1. bare Si(100), with buckled dimers (p(2×2)) versus dried amorphous SiO2, with strained, exposed Si and 1.4 free OH per nm², initial uptake of AsH3 with no inhibitor, precursor partial pressure 10 Pa: transition-state theory on HSE06-D3(BJ)//r2SCAN+rVV10 (no better than guessing on published processes) (remark: r2SCAN+rVV10 missed its lab check on sticking probabilities; first steps on ideal surfaces, not a film's selectivity; one patch of a glass that a learned potential made; the limits are for a further step that takes 1 s or no time; the slab has a lower form; this approach missed its lab check on selectivity) lower limit of log10 of the uptake rate on bare Si over that on dried SiO2 (600 °C) 4.1, upper limit of log10 of the uptake rate on bare Si over that on dried SiO2 (600 °C) 8.0